First-principles data

Within LAK + Boltzmann transport with a constant mean free path, TiPdSi [Pnma, #62] (r2SCAN structure, axes b < a < c) (remark: not checked against measurements) is found to have an orbital contribution to the transverse MR ratio (3-axis avg., B·λ = 100 T·nm) of 4.4 %, an orbital contribution to the transverse MR ratio (3-axis avg., B·λ = 1000 T·nm) of 170 %, a longitudinal orbital magnetoresistance Δρ/ρ at Bℓ = 100 T nm, averaged over three axes of 0.79 % and a longitudinal orbital magnetoresistance Δρ/ρ at Bℓ = 1000 T nm, averaged over three axes of 15 %.
Within HSE06 + Boltzmann transport with a constant mean free path, Ca2Cu [Pnma] (r2SCAN structure, axes b < a < c) (remark: not checked against measurements; without dispersion, so weakly bound layers or chains may lie too far apart) is found to have an orbital contribution to the transverse MR ratio (3-axis avg., B·λ = 100 T·nm) of 4.9 %, an orbital contribution to the transverse MR ratio (3-axis avg., B·λ = 1000 T·nm) of 97 %, a longitudinal orbital magnetoresistance Δρ/ρ at Bℓ = 100 T nm, averaged over three axes of 2.1 % and a longitudinal orbital magnetoresistance Δρ/ρ at Bℓ = 1000 T nm, averaged over three axes of 32 %.
Within PBEsol + Boltzmann transport with a constant mean free path, CaIn [Pm-3m] (r2SCAN structure) (remark: not checked against measurements; the lattice has imaginary phonons at 295 K in one or more functionals) is found to have an orbital contribution to the transverse MR ratio (3-axis avg., B·λ = 100 T·nm) of 1.5 %, an orbital contribution to the transverse MR ratio (3-axis avg., B·λ = 1000 T·nm) of 27 %, a longitudinal orbital magnetoresistance Δρ/ρ at Bℓ = 100 T nm, averaged over three axes of 0.19 % and a longitudinal orbital magnetoresistance Δρ/ρ at Bℓ = 1000 T nm, averaged over three axes of 2.6 %.
Within r2SCAN+SOC + Boltzmann transport with a constant mean free path, L21 ScPd2In (r2SCAN structure) (remark: not checked against measurements; the lattice has imaginary phonons at 295 K in one or more functionals) is found to have an orbital contribution to the transverse MR ratio (3-axis avg., B·λ = 100 T·nm) of 0.88 %, an orbital contribution to the transverse MR ratio (3-axis avg., B·λ = 1000 T·nm) of 28 %, a longitudinal orbital magnetoresistance Δρ/ρ at Bℓ = 100 T nm, averaged over three axes of 0.31 % and a longitudinal orbital magnetoresistance Δρ/ρ at Bℓ = 1000 T nm, averaged over three axes of 8.7 %.
Within r2SCAN + Boltzmann transport with a constant mean free path, B2 ZrOs (r2SCAN structure) (remark: not checked against measurements) is found to have an orbital contribution to the transverse MR ratio (3-axis avg., B·λ = 100 T·nm) of 1.1 %, an orbital contribution to the transverse MR ratio (3-axis avg., B·λ = 1000 T·nm) of 47 %, a longitudinal orbital magnetoresistance Δρ/ρ at Bℓ = 100 T nm, averaged over three axes of 0.15 % and a longitudinal orbital magnetoresistance Δρ/ρ at Bℓ = 1000 T nm, averaged over three axes of 2.2 %.
Within r2SCAN+SOC + Boltzmann transport with a constant mean free path, WP2 [C2/m, #12] (r2SCAN structure, axes b < c < a) (remark: not checked against measurements) is found to have an orbital contribution to the transverse MR ratio (3-axis avg., B·λ = 100 T·nm) of 1.0 %, an orbital contribution to the transverse MR ratio (3-axis avg., B·λ = 1000 T·nm) of 49 %, a longitudinal orbital magnetoresistance Δρ/ρ at Bℓ = 100 T nm, averaged over three axes of 0.41 % and a longitudinal orbital magnetoresistance Δρ/ρ at Bℓ = 1000 T nm, averaged over three axes of 12 %.
Lu5Si3C [P6_3/mcm, #193] (r2SCAN structure) was studied in HSE06 + Boltzmann transport with a constant mean free path (remark: not checked against measurements), where its orbital contribution to the transverse MR ratio (3-axis avg., B·λ = 100 T·nm) equals 2.9 %, its orbital contribution to the transverse MR ratio (3-axis avg., B·λ = 1000 T·nm) equals 63 %, its longitudinal orbital magnetoresistance Δρ/ρ at Bℓ = 100 T nm, averaged over three axes equals 1.5 % and its longitudinal orbital magnetoresistance Δρ/ρ at Bℓ = 1000 T nm, averaged over three axes equals 23 %.
Au2Al [Pnma, #62] (r2SCAN structure, axes b < a < c) was studied in r2SCAN + Boltzmann transport with a constant mean free path (remark: not checked against measurements), where its orbital contribution to the transverse MR ratio (3-axis avg., B·λ = 100 T·nm) equals 3.5 %, its orbital contribution to the transverse MR ratio (3-axis avg., B·λ = 1000 T·nm) equals 69 %, its longitudinal orbital magnetoresistance Δρ/ρ at Bℓ = 100 T nm, averaged over three axes equals 1.8 % and its longitudinal orbital magnetoresistance Δρ/ρ at Bℓ = 1000 T nm, averaged over three axes equals 36 %.
C15 LaOs2 [Fd-3m, #227] (r2SCAN structure) was studied in r2SCAN+SOC + Boltzmann transport with a constant mean free path (remark: not checked against measurements), where its orbital contribution to the transverse MR ratio (3-axis avg., B·λ = 100 T·nm) equals 1.2 %, its orbital contribution to the transverse MR ratio (3-axis avg., B·λ = 1000 T·nm) equals 28 %, its longitudinal orbital magnetoresistance Δρ/ρ at Bℓ = 100 T nm, averaged over three axes equals 0.85 % and its longitudinal orbital magnetoresistance Δρ/ρ at Bℓ = 1000 T nm, averaged over three axes equals 34 %.
rutile IrO2 (r2SCAN structure) was studied in PBEsol + Boltzmann transport with a constant mean free path (remark: not checked against measurements), where its orbital contribution to the transverse MR ratio (3-axis avg., B·λ = 100 T·nm) equals 0.22 %, its orbital contribution to the transverse MR ratio (3-axis avg., B·λ = 1000 T·nm) equals 11 %, its longitudinal orbital magnetoresistance Δρ/ρ at Bℓ = 100 T nm, averaged over three axes equals 0.10 % and its longitudinal orbital magnetoresistance Δρ/ρ at Bℓ = 1000 T nm, averaged over three axes equals 6.0 %.
Within r2SCAN+SOC + Boltzmann transport with a constant mean free path, LuNiGe [Pnma] (r2SCAN structure, axes b < a < c) (remark: not checked against measurements) is found to have an orbital contribution to the transverse MR ratio (3-axis avg., B·λ = 100 T·nm) of 2.9 %, an orbital contribution to the transverse MR ratio (3-axis avg., B·λ = 1000 T·nm) of 60 %, a longitudinal orbital magnetoresistance Δρ/ρ at Bℓ = 100 T nm, averaged over three axes of 1.2 % and a longitudinal orbital magnetoresistance Δρ/ρ at Bℓ = 1000 T nm, averaged over three axes of 19 %.
Within LAK + Boltzmann transport with a constant mean free path, Li2PtIn [F-43m, #216] (r2SCAN structure) (remark: not checked against measurements) is found to have an orbital contribution to the transverse MR ratio (3-axis avg., B·λ = 100 T·nm) of 0.37 %, an orbital contribution to the transverse MR ratio (3-axis avg., B·λ = 1000 T·nm) of 17 %, a longitudinal orbital magnetoresistance Δρ/ρ at Bℓ = 100 T nm, averaged over three axes of 0.20 % and a longitudinal orbital magnetoresistance Δρ/ρ at Bℓ = 1000 T nm, averaged over three axes of 6.9 %.